Calculated properties

[r2SCAN + SOC] tetragonal CaIrSi3 (space group I4mm, #107), r2SCAN structure: product ρλ of resistivity and mean free path (constant mean free path, along a) = 17.7 ×10⁻¹⁶ Ω m², product ρλ of resistivity and mean free path (constant mean free path, along c) = 13.3 ×10⁻¹⁶ Ω m², product ρλ of resistivity and mean free path (constant mean free path, from the conductivity's mean over directions) = 16.0 ×10⁻¹⁶ Ω m²
[RPBE] Ti2InC (space group P63/mmc) (remark: not checked against measurements): product ρλ of resistivity and mean free path (constant mean free path, along a) = 15.1 ×10⁻¹⁶ Ω m², product ρλ of resistivity and mean free path (constant mean free path, along c) = 80.7 ×10⁻¹⁶ Ω m², product ρλ of resistivity and mean free path (constant mean free path, averaged over directions) = 20.7 ×10⁻¹⁶ Ω m²
[r2SCAN] tetragonal LiCu2P2 (space group I4/mmm, #139), r2SCAN structure: product ρλ of resistivity and mean free path (constant mean free path, along a) = 17.5 ×10⁻¹⁶ Ω m², product ρλ of resistivity and mean free path (constant mean free path, along c) = 16.7 ×10⁻¹⁶ Ω m², product ρλ of resistivity and mean free path (constant mean free path, from the conductivity's mean over directions) = 17.2 ×10⁻¹⁶ Ω m²
[LAK] hexagonal LaAuGe (space group P6_3mc, #186), r2SCAN structure: product ρλ of resistivity and mean free path (constant mean free path, along a) = 73.7 ×10⁻¹⁶ Ω m², product ρλ of resistivity and mean free path (constant mean free path, along c) = 195 ×10⁻¹⁶ Ω m², product ρλ of resistivity and mean free path (constant mean free path, from the conductivity's mean over directions) = 93.0 ×10⁻¹⁶ Ω m²
[PBEsol] hexagonal LaRh3Si2 (space group P6/mmm, #191) (remark: not checked against measurements; the lattice has imaginary phonons at 295 K in one or more functionals): product ρλ of resistivity and mean free path (constant mean free path, along a) = 39.8 ×10⁻¹⁶ Ω m², product ρλ of resistivity and mean free path (constant mean free path, along c) = 7.67 ×10⁻¹⁶ Ω m², product ρλ of resistivity and mean free path (constant mean free path, averaged over directions) = 16.6 ×10⁻¹⁶ Ω m²
[r2SCAN + SOC] half-Heusler NiZnSb (remark: not checked against measurements): product ρλ of resistivity and mean free path (constant mean free path) = 10.0 ×10⁻¹⁶ Ω m²
[LAK] orthorhombic Pd5Ga3 (space group Pbam, #55), r2SCAN structure, axes c < a < b: product ρλ of resistivity and mean free path (constant mean free path, along a) = 19.3 ×10⁻¹⁶ Ω m², product ρλ of resistivity and mean free path (constant mean free path, along b) = 20.0 ×10⁻¹⁶ Ω m², product ρλ of resistivity and mean free path (constant mean free path, along c) = 14.4 ×10⁻¹⁶ Ω m², product ρλ of resistivity and mean free path (constant mean free path, from the conductivity's mean over directions) = 17.5 ×10⁻¹⁶ Ω m²
[RPBE] trigonal Ni2In3 (space group P-3m1, #164) (remark: not checked against measurements): product ρλ of resistivity and mean free path (constant mean free path, along a) = 13.4 ×10⁻¹⁶ Ω m², product ρλ of resistivity and mean free path (constant mean free path, along c) = 20.4 ×10⁻¹⁶ Ω m², product ρλ of resistivity and mean free path (constant mean free path, averaged over directions) = 15.1 ×10⁻¹⁶ Ω m²
[LAK] hexagonal HfReSi (space group P-62m, #189), r2SCAN structure: product ρλ of resistivity and mean free path (constant mean free path, along a) = 60.2 ×10⁻¹⁶ Ω m², product ρλ of resistivity and mean free path (constant mean free path, along c) = 19.9 ×10⁻¹⁶ Ω m², product ρλ of resistivity and mean free path (constant mean free path, from the conductivity's mean over directions) = 35.9 ×10⁻¹⁶ Ω m²
[HSE06] orthorhombic CaRhIn4 (space group Pmma, #51), r2SCAN structure, axes b < c < a: product ρλ of resistivity and mean free path (constant mean free path, along a) = 41.4 ×10⁻¹⁶ Ω m², product ρλ of resistivity and mean free path (constant mean free path, along b) = 19.8 ×10⁻¹⁶ Ω m², product ρλ of resistivity and mean free path (constant mean free path, along c) = 35.1 ×10⁻¹⁶ Ω m², product ρλ of resistivity and mean free path (constant mean free path, from the conductivity's mean over directions) = 29.1 ×10⁻¹⁶ Ω m²
[LAK] orthorhombic LiLaGe2 (space group Pnma, #62), r2SCAN structure, axes b < a < c: product ρλ of resistivity and mean free path (constant mean free path, along a) = 59.0 ×10⁻¹⁶ Ω m², product ρλ of resistivity and mean free path (constant mean free path, along b) = 31.4 ×10⁻¹⁶ Ω m², product ρλ of resistivity and mean free path (constant mean free path, along c) = 73.3 ×10⁻¹⁶ Ω m², product ρλ of resistivity and mean free path (constant mean free path, from the conductivity's mean over directions) = 48.1 ×10⁻¹⁶ Ω m²
[LAK] klockmannite CuSe (space group P63/mmc), r2SCAN structure: product ρλ of resistivity and mean free path (constant mean free path, along a) = 17.7 ×10⁻¹⁶ Ω m², product ρλ of resistivity and mean free path (constant mean free path, along c) = 113 ×10⁻¹⁶ Ω m², product ρλ of resistivity and mean free path (constant mean free path, from the conductivity's mean over directions) = 24.6 ×10⁻¹⁶ Ω m²
[PBEsol] rock salt yttrium monotelluride, r2SCAN structure (remark: without dispersion, so weakly bound layers or chains may lie too far apart; the lattice has imaginary phonons at 295 K in one or more functionals): product ρλ of resistivity and mean free path (constant mean free path) = 12.1 ×10⁻¹⁶ Ω m²
[r2SCAN] C14 Laves phase ZrRu2, r2SCAN structure: product ρλ of resistivity and mean free path (constant mean free path, along a) = 16.8 ×10⁻¹⁶ Ω m², product ρλ of resistivity and mean free path (constant mean free path, along c) = 11.8 ×10⁻¹⁶ Ω m², product ρλ of resistivity and mean free path (constant mean free path, from the conductivity's mean over directions) = 14.7 ×10⁻¹⁶ Ω m²
[r2SCAN + SOC] Zr3Au2Al (space group Fd-3m), r2SCAN structure: product ρλ of resistivity and mean free path (constant mean free path) = 33.6 ×10⁻¹⁶ Ω m²
[HSE06] C14 MgIr2, r2SCAN structure: product ρλ of resistivity and mean free path (constant mean free path, along a) = 9.83 ×10⁻¹⁶ Ω m², product ρλ of resistivity and mean free path (constant mean free path, along c) = 12.6 ×10⁻¹⁶ Ω m², product ρλ of resistivity and mean free path (constant mean free path, from the conductivity's mean over directions) = 10.6 ×10⁻¹⁶ Ω m²
[PBEsol] tetragonal LaNi2Ge2 (space group I4/mmm, #139), r2SCAN structure: product ρλ of resistivity and mean free path (constant mean free path, along a) = 12.1 ×10⁻¹⁶ Ω m², product ρλ of resistivity and mean free path (constant mean free path, along c) = 9.48 ×10⁻¹⁶ Ω m², product ρλ of resistivity and mean free path (constant mean free path, from the conductivity's mean over directions) = 11.1 ×10⁻¹⁶ Ω m²
[HSE06] cubic PdAl (space group P2_13, #198), r2SCAN structure: product ρλ of resistivity and mean free path (constant mean free path) = 18.2 ×10⁻¹⁶ Ω m²
[r2SCAN] hexagonal CaCu5 (space group P6/mmm, #191), r2SCAN structure: product ρλ of resistivity and mean free path (constant mean free path, along a) = 12.5 ×10⁻¹⁶ Ω m², product ρλ of resistivity and mean free path (constant mean free path, along c) = 6.68 ×10⁻¹⁶ Ω m², product ρλ of resistivity and mean free path (constant mean free path, from the conductivity's mean over directions) = 9.67 ×10⁻¹⁶ Ω m²
[r2SCAN] Heusler Ni2ZrGa (space group Fm-3m), r2SCAN structure (remark: the lattice has imaginary phonons at 295 K in one or more functionals): product ρλ of resistivity and mean free path (constant mean free path) = 10.0 ×10⁻¹⁶ Ω m²
[r2SCAN + SOC] orthorhombic YPd2Ge (space group Pnma, #62), r2SCAN structure, axes c < b < a: product ρλ of resistivity and mean free path (constant mean free path, along a) = 35.3 ×10⁻¹⁶ Ω m², product ρλ of resistivity and mean free path (constant mean free path, along b) = 23.4 ×10⁻¹⁶ Ω m², product ρλ of resistivity and mean free path (constant mean free path, along c) = 49.1 ×10⁻¹⁶ Ω m², product ρλ of resistivity and mean free path (constant mean free path, from the conductivity's mean over directions) = 32.8 ×10⁻¹⁶ Ω m²
[r2SCAN + SOC] orthorhombic LuOsB2 (space group Pnma, #62), r2SCAN structure, axes b < a < c: product ρλ of resistivity and mean free path (constant mean free path, along a) = 44.2 ×10⁻¹⁶ Ω m², product ρλ of resistivity and mean free path (constant mean free path, along b) = 43.9 ×10⁻¹⁶ Ω m², product ρλ of resistivity and mean free path (constant mean free path, along c) = 45.5 ×10⁻¹⁶ Ω m², product ρλ of resistivity and mean free path (constant mean free path, from the conductivity's mean over directions) = 44.5 ×10⁻¹⁶ Ω m²
[TASK] trigonal Pt2Al3 (space group P-3m1, #164) (remark: not checked against measurements): product ρλ of resistivity and mean free path (constant mean free path, along a) = 14.4 ×10⁻¹⁶ Ω m², product ρλ of resistivity and mean free path (constant mean free path, along c) = 29.8 ×10⁻¹⁶ Ω m², product ρλ of resistivity and mean free path (constant mean free path, averaged over directions) = 17.4 ×10⁻¹⁶ Ω m²
[r2SCAN] tetragonal Pd5AgP (space group P4/mmm, #123), r2SCAN structure: product ρλ of resistivity and mean free path (constant mean free path, along a) = 13.1 ×10⁻¹⁶ Ω m², product ρλ of resistivity and mean free path (constant mean free path, along c) = 12.9 ×10⁻¹⁶ Ω m², product ρλ of resistivity and mean free path (constant mean free path, from the conductivity's mean over directions) = 13.0 ×10⁻¹⁶ Ω m²